DFT results

Compound, Space group, System, Functional, Calculated band-gap energy [eV], expt.
Al5NP3As, Imm2, -, HSE06, 1.93, -
cubic MgLaYAl, F-43m, -, HSE06, 0.00, -
monoclinic SrZn₂PbTeSe₃, Pm, -, HSE06, 1.86, -
RhNi2Sn, P4/mmm, -, WC, 0.00, -
vacancy-ordered double perovskite Cs₂HfBr₆, Fm-3m, -, DD-r2SCANH, 5.96, -
8H-ZnS, P63mc, at 6 GPa, LDA, 2.78, "ZnS (8H, P63mc) at ambient pressure: band gap = 3.83 eV"
tetragonal Sc₅Te, P4/mmm, -, r²SCAN, 0.00, -
triclinic In₃NPSb, P1, -, HSE12s, 0.00, -
trigonal HfNi₂P₂, P-3m1, -, HSE06, 0.00, -
orthorhombic SrMg₂Ti₂O₇, Imm2, at 12 GPa, evGW0@PBEsol, 4.45, -
monoclinic Ca₂Ga₂Al₂Se₇S, Pm, -, DD-r2SCANH, 2.51, -
monoclinic InAl₃As₂Sb₂, Pm, -, SCAN, 0.89, -
orthorhombic Sr₂AuCu, Amm2, -, r²SCAN, 0.00, -
monoclinic VCr₂, C2/m, -, LDA, 0.00, -
tetragonal SrCuTeF, P4/nmm, -, PBEsol, 1.43, -
tetragonal In₃BP₄, P-4m2, -, MS2, 0.69, -
Nb3Rh, Pm-3n, -0.75% biaxial strain in the (001) plane, HSE06, 0.00, "unstrained Nb3Rh (A15, Pm-3n): band gap = 0 eV (a metal, no gap)"
monoclinic MgZnPbSnS₄, P2/m, +1.2% uniaxial strain along [010], SCAN0, 1.24, -
rhombohedral Ti₃Mg₂, R-3m, "-2.4% biaxial strain in the (0001) plane, other dimensions held", LDA (VWN), 0.00, -
orthorhombic Hf₃TiCN₃, Pmm2, -, PBEsol+DMFT, 0.00, -
orthorhombic Ti₂TaGe₂Si₄, C222, -, rVV10, 0.00, -
CdI2-type SiS2, P-3m1, -, HSE06+D3(BJ), 2.23, -
Al3P2Sb, P3m1, -2.4% uniaxial strain along [11-20], r2SCAN0, 1.35, -
cubic IrPdMg₂, Fm-3m, -, HSE06, 0.00, -